Crystal  Symmetry  Case  Functional  Calculated E_gap [eV]
Hg3PbS3Te  Pmn21  -  HSEsol  1.27
Al3P2Sb  P3m1  -2.4% uniaxial strain along [11-20]  HSE06 hybrid DFT  0.53